Simulation summary

When Hf adatom on free-standing 1H-WS2 monolayer with a WS_6 vacancy, one W removed with all six nearest S is calculated with RPBE on r²SCAN+rVV10 geometries (remark: not checked against measurements; the empty opening is metastable; leaving the opening costs more), the barrier to pass through the sheet from where it lands is 0.26 eV.